First-principles data

α-quartz SiO2, defect pair of a Ge atom occupying a Si lattice site and a Mg atom occupying a Si lattice site, charge -1, spin 1/2, about C1 symmetry, nucleus: O with 1 Si at 1.61 Å and 1 Mg at 1.92 Å, 2.57 Å from the atom with the most spin by DD-PBE0 on HSE06 geometries (remark: HSE06, which gave the structure, may spread the hole too far) -> isotropic ¹⁷O HFCC -51.0 MHz, ¹⁷O anisotropic HFCC A_aniso (A∥ = A_iso + 2A_aniso) -46.9 MHz, ¹⁷O quadrupole coupling constant -4.41 MHz, spin density integrated over the atom's Voronoi cell 0.285 electrons
monoclinic HfO2 (P2_1/c), defect pair of a S atom occupying an O lattice site and a H interstitial, on O bonded to 3 Hf at 2.08 Å on average, magnetization 1 μB per cell at charge +2 and 0 μB per cell at charge +1 by r2SCAN meta-GGA (remark: it has rearranged away from the named sites; one charge is never the lowest (negative U); this method missed its lab check) -> (+2/+1) double donor level above the valence band 0.69 eV, (+2/+1) double donor level below the conduction band 3.90 eV
reaction SiH3N(CH3)2* → N(CH3)2* + SiH3* on Ni-terminated δ-Ni2Si(100) (axes b < a < c) precovered with 5.7 CO per nm², lateral cell area: 1.05 nm² by optB88-vdW//rev-vdW-DF2 (remark: the same calculation in rev-vdW-DF2 missed its lab check on clean surfaces' barriers; the layer rearranges into a higher form than its reference, and a lower one may exist; only an estimate, as no saddle converged) -> transition-state energy referenced to the vapor-phase reactant -0.73 eV, transition-state energy relative to that on the clean surface, both referenced to the gas phase 0.54 eV
bare anatase TiO2(001), etch step *Ti + *OH + HCl(g) → *Ti-Cl + H2O(g) (HCl turning OH into H2O; once the site has reacted with 1 HCl), A = 1.28 nm² per surface cell by r2SCAN+rVV10 (remark: the path doesn't form the gaseous product; the saddle covers only a later part of the step; the surface is metastable, as it has a lower form) -> ZPE correction to the activation energy from the adsorbed state 0.04 eV, change in zero-point energy from the separated reactants to the transition state 0.06 eV
amorphous oxide with a metal composition of In:Ga:Zn = 3:1:1, Ga atom (neighbours O at 1.83, 1.88, 2.08 and 2.25 Å; H at 1.66 Å; nearest metal In at 3.09 Å; 1.66 Å from the defect) at an O vacancy holding one H (charge +1; as H on metal; the missing O was bonded to 2 In and 1 Ga; nearest metals Ga at 1.8 Å, In at 2.1 Å, In at 2.6 Å, In at 3.2 Å and In at 3.7 Å) by LAK on r2SCAN geometries (remark: such values missed their lab check; a learned potential made the glass) -> ⁷¹Ga C_Q 21.1 MHz, η_Q 0.57
I/InP(110) with 5.4 I atoms nm⁻² adsorbed on the originally clean surface, A = 1.47 nm² per surface cell by r2SCAN+rVV10 (remark: a rebuilt layer, which a real surface needn't reach) -> number of cleaved back bonds in the supercell 8
non-crystalline Ga-Zn oxide of metal composition Ga:Zn = 2:1, Ga atom (with a share of the trapped electrons; neighbours O at 1.89, 1.89 and 1.94 Å; nearest metal Ga at 2.43 Å; 1.22 Å from the defect) at an O vacancy holding one H (charge -1; as H on metal; the missing O was bonded to 3 Ga; nearest metals Ga at 1.2 Å, Ga at 1.8 Å, Ga at 2.8 Å, Ga at 2.9 Å and Zn at 3.5 Å) by r2SCAN meta-GGA (remark: such values missed their lab check; a learned potential made the glass; metals trap two of the electrons) -> ⁷¹Ga C_Q 16.7 MHz, η_Q 0.69
the transition state of the gas-phase protolysis SiF2I2 + HI → SiFI3 + HF, singlet path by ωB97X-D3(BJ) -> r_H–F (forming bond) 1.05 Å, H–F Mayer bond order (forming bond) 0.60
reconstructed β-Si3N4(0001) surface, free of adsorbates, one impact of a neutral 15 eV Ar atom, projectile launched perpendicular to the surface, aimed to miss nitrogen 0.8 Å deep by 1.78 Å and silicon 1.9 Å deep by 0.46 Å, 0 K substrate, depths taken from the highest host atom, negative above it by r2SCAN molecular dynamics (remark: one trajectory, not a mean) -> projectile–nearest-atom separation at 59.9 fs 2.57 Å, projectile–nearest-atom separation at 76.7 fs 2.54 Å, projectile–nearest-atom separation at 93.6 fs 2.74 Å, projectile–nearest-atom separation at 107.6 fs 3.04 Å, projectile–nearest-atom separation at 121.6 fs 3.27 Å, projectile–nearest-atom separation at 135.7 fs 3.56 Å
the reaction SiI2N(C(CH3)(NCH3))(CH3)* → Me-amd* + SiI2* on Co/Si-terminated CoSi2(110), Me-amd: N,N'-dimethylacetamidinate by r2SCAN+rVV10//rev-vdW-DF2 (remark: not checked against measurements; an adsorbate has partly split) -> energy change of the surface reaction, each species adsorbed on its own -0.20 eV
theta-Al2O3, Si atom occupying an Al lattice site, charge 0, spin 1/2, on the Al site with 4 O at a mean 1.77 Å, about C1 symmetry, nucleus: Al with 4 O at 1.77 to 1.83 Å, 2.56 Å from the atom with the most spin by r2SCAN on HSE06 geometries (remark: this charge is never the stable one; the isotropic part lacks core polarization) -> isotropic component of the aluminum-27 hyperfine interaction 144 MHz, ²⁷Al dipolar hyperfine coupling b (A_∥ = a_iso + 2b) 14.9 MHz
amorphous oxide with a metal composition of In:Ga:Zn = 1:2:1, Ga atom (neighbours O at 1.97, 1.99, 2.00 and 2.00 Å; H at 1.57 Å; nearest metal Ga at 2.99 Å; 1.57 Å from the defect) at interstitial H (charge -1; as H on metal; nearest metals Ga at 1.6 Å, Ga at 2.7 Å, Ga at 2.9 Å, Zn at 3.2 Å and Zn at 3.4 Å) by LAK ΔSCF on r2SCAN geometries (remark: not checked against measurements; a learned potential made the glass; usually not the lowest form at this charge; without the cell's charged background, about 0.2 eV higher per unit of positive charge) -> XPS chemical shift ΔE_b of the Ga 2p level relative to its mean in the defect-free film -0.06 eV
InGaZnO4, PKA on the O sublattice, layered, Ga/Zn-ordered structure, axes b < a < c, bonded to 1 Ga and 3 In, 182-atom cell at 0 K, kicked along [-1 0.76 0.51], 20° from pointing at a bonded neighbour, on a line that passes 0.8 Å from the In atom 2.1 Å ahead by r2SCAN molecular dynamics (remark: this method missed its lab check in oxides; may be off, as a trajectory didn't conserve energy well; may depend on the k-points and the cell's size; from the kinematics of one head-on collision with a free atom) -> threshold H ion energy for any lasting displacement damage 127 eV, threshold He ion energy for any lasting displacement damage 44.4 eV, threshold B ion energy for any lasting displacement damage 29.5 eV, threshold F ion energy for any lasting displacement damage 28.6 eV, threshold Ar ion energy for any lasting displacement damage 34.8 eV, threshold As ion energy for any lasting displacement damage 49.0 eV
NO on Se's site in free-standing monolayer 1T-PtSe2 by rev-vdW-DF2 (remark: such values missed their lab check) -> (+1/0) donor level above the valence band -0.02 eV, (+1/0) donor level below the conduction band 1.32 eV, vacuum-aligned ε(+1/0) -5.88 eV
clean AlSb(110), reaction GaCl3(g) → GaCl2* + Cl* (dissociative adsorption; GaCl2 goes to the Sb atom and Cl to the Al atom) at two bonded surface atoms (bare Al and bare Sb), 1.61 nm² cell by RPBE//r2SCAN+rVV10 (remark: r2SCAN+rVV10 missed its lab check on barriers; other bonds change too; the saddle may be that of another motion) -> reverse activation barrier E_a(rev) 0.20 eV
RhSi (P2_13), B20 structure, tension along [100], transverse stresses relaxed by r2SCAN meta-GGA -> lateral strain normal to both the tensile axis and [010] at 6.2% elongation -1.9 %, lateral strain normal to both the tensile axis and [010] at 7.5% elongation -2.1 %
GaAs, defect pair of antisite As on the Ga sublattice and a Te atom occupying an As lattice site, charge +1, atom: Ga with 3 As at 2.43 to 2.44 Å and 1 Te at 2.64 Å, 2.6 Å from the defect by HSE06 ΔSCF on r2SCAN geometries (remark: such values missed their lab check, which had only other elements; one k-point can split like atoms by about 0.3 eV) -> Ga 2p binding energy shift with respect to the pristine bulk 0.30 eV
Ge(111), with one H on each top Ge atom, ordered monolayer of the alkene C12H7F17 (Ge-H* + R-CH=CH2 → Ge-CH2CH2R*, R = 1H,1H,2H,2H-perfluorodecyl), 2.41 molecules per nm², 1 per cell by rev-vdW-DF2 -> total number of gauche linkages in the tails 0 per cell, average number of molecule–surface bonds 1 per molecule, bond length between the molecule's anchoring C atom and the substrate Ge 2.01 Å
bixbyite In2O3 (Ia-3), Mo on In's site next to N on O's site, charge +2, on the In site with 6 O at 2.13 to 2.23 Å, atom: N with 1 Mo at 1.75 Å and 3 In at 2.36 to 2.45 Å, part of the defect by PBEsol ΔSCF on r2SCAN geometries (remark: such values missed their lab check) -> N 1s core-level binding energy shift relative to substitutional N on the O site in charge state -1 2.34 eV
the reaction Hf(NH)Cl4* → Hf(HCl)NCl3* on Hf/N-terminated HfN(100) by RPBE//rev-vdW-DF2 (remark: this method puts whole depositions too far uphill) -> energy change of the surface reaction, each species adsorbed on its own 2.30 eV
reaction of the F⁻ anion with Y(OH)F(H2O)–OY(OH)2(H2O) (model compound for Y2O3) that cleaves the Y–O linkage in water, pathway with the entering group first bound to the metal, at 1 M etchant with 3 more explicit waters by ωB97M-V/C-PCM//B3LYP-D4 (remark: this method missed its lab check; includes the metal's uptake of water; the metal may hold too few waters; forms with a further bridge, which can be much lower, were left out) -> G(reactant complex) − G(separated reactants) at 25 °C -121.3 kJ/mol, Gibbs free energy change at 25 °C from the separated reactants to transition state 1 (Y-F bond-forming step) -98.3 kJ/mol, ΔG(separated reactants → product complex) at 25 °C -105.6 kJ/mol
isolated Sb adatom on the bare AlN(10-10) surface by r2SCAN+rVV10 (remark: this method missed its lab check on barriers) -> E_d (hopping, easiest direction) 0.657 eV
the transition state of the gas-phase ligand exchange Ir(acac)(cod) + AlI3 → Ir(cod)I + Al(acac)I2, singlet path, step 2 of 2; acac: acetylacetonate, cod: 1,5-cyclooctadiene by ωB97X-D3(BJ) -> separation of the aluminum and oxygen atoms between which the reaction forms a bond 1.76 Å, Al-O Mayer bond order (bond formed by the reaction) 0.99
CH3CHCH* → CH3CCH* + H* on the Al-terminated NiAl(100) surface by rev-vdW-DF2 -> C-H bond length in the transition state (breaking bond) 1.73 Å, ν‡ (magnitude of the imaginary frequency, fixed slab) 686 cm^-1, q_ads(TS), net Bader charge -2.24 e, zero-point energy contribution to the forward activation barrier -0.12 eV
reaction 8/3 Ti(CH3)Cl3(g) + 8/3 [Al(CH3)2Cl]2(g) → TiAl2(s) + 5/3 TiCl4(g) + 10/3 Al(CH3)Cl2(g) + 10 CH3(g) by r2SCAN+rVV10//rev-vdW-DF2 (remark: this method missed its lab check, putting depositions too far uphill) -> ΔE_rxn (electronic) 19.49 eV, Gibbs free energy of reaction at 200 °C and 1 bar partial pressure of each gas 11.88 eV, Gibbs free energy of reaction at 300 °C and 1 bar partial pressure of each gas 10.51 eV, Gibbs free energy of reaction at 400 °C and 1 bar partial pressure of each gas 9.16 eV
amorphous GeS2, one NH3 molecule, at one cell's bottleneck, centred 2.67 Å from the nearest atom of the undisturbed glass, closest contact H to S 2.60 Å by transition-state theory on r2SCAN+rVV10 (remark: not checked against measurements; a learned potential made the glass; may hold only below about 10^-7 Pa; one of the path's saddles is unconfirmed, so the barrier may be too low; a lower path may be missing; uncertain by an order of magnitude or more; a real film may be far more permeable) -> decimal logarithm of the permeability P (mol m⁻¹ s⁻¹ Pa⁻¹) of that simulation cell in the dilute-gas limit at 25 °C -15.0
amorphous In-Zn oxide (In:Zn = 5:1), In atom (bonded to 5 O; 2.85 Å from the defect) at an O vacancy holding one H (charge -1; as H on metal; the missing O was bonded to 3 In; nearest metals In at 1.7 Å, In at 2.0 Å, In at 2.3 Å, In at 2.9 Å and Zn at 3.4 Å) by r2SCAN meta-GGA (remark: such values missed their lab check, which had only other elements; a learned potential made the glass; the structure isn't a minimum in HSE06; it may ionize in a larger cell; metals trap two of the electrons, and in HSE06 such forms are almost never as stable as charge +1) -> C_Q (e²qQ/h) of ¹¹⁵In -167 MHz, η_Q 0.34
GaN, defect pair of a Ca atom occupying a Ga lattice site and interstitial Ga, charge +2, atom: Ga with 4 N at 1.85 to 2.10 Å, 1 Ca at 2.51 Å and 3 Ga at 2.57 to 2.67 Å, part of the defect by PBEsol ΔSCF on r2SCAN geometries (remark: such values missed their lab check, which had only other elements) -> Ga 2p binding energy shift with respect to the pristine bulk 1.64 eV
adsorbate-free Rh(111), band of the antisymmetric Co-C stretch of CH bonded to two C and Co (2 modes per cell) at the reacting site after the step CoCp(CO)2 → Co(C5H5)(CO)* + CO*, A_cell = 1.0 nm² by rev-vdW-DF2 (remark: not checked against measurements; the product may have lower forms) -> absolute IR intensity A per cell (E-field perpendicular to the surface) 0.2 km/mol
one Ir interstitial in organosilicate glass (SiCOH) with one CH3 per Si, charge q = 0, average of all cells by r2SCAN meta-GGA (remark: not checked against measurements; the glass is a bond-switching model; a saddle is unconfirmed) -> energy barrier to migrate 10 Å from the most stable site 2.38 eV
C-type Y2O3, defect pair of a Ca atom occupying an Y lattice site and a Ge atom occupying an Y lattice site, charge +1, spin 1/2, on the Y site with 6 O at a mean 2.28 Å and the Y site with 6 O at a mean 2.28 Å, about C1 symmetry, nucleus: Y with 6 O at 2.24 to 2.36 Å, 4.95 Å from the atom with the most spin by r2SCAN on HSE06 geometries (remark: the isotropic part lacks core polarization) -> ⁸⁹Y isotropic hyperfine coupling constant -0.92 MHz, anisotropic ⁸⁹Y hyperfine parameter b (A∥ = a + 2b) -0.86 MHz
3C-SiC (F-43m), defect pair of a B atom occupying a C lattice site and a B atom occupying a C lattice site, 3C polytype, charge +1, spin 1/2, about Cs symmetry, nucleus: B with 4 Si at 1.94 to 2.14 Å, part of the defect and with the most spin, mean of 2 alike by r2SCAN on HSE06 geometries (remark: probably depends on the cell's size; in a test radical the isotropic part was over 25% off the all-electron value) -> isotropic component of the boron-11 hyperfine interaction 16.9 MHz, dipolar hyperfine coupling T of ¹¹B (A∥ = a_iso + 2T) 8.08 MHz